First-principles data

We ran HISS on Ti5Ga [Cmmm] (+1% uniaxial strain along [001]) and found that its calculated band gap is 0.00 eV.
When K2AgOI [P4/mmm] (on the lattice of K2NaOI) is calculated with DFT-PBEsol, the calculated smallest direct gap is 0.980 eV.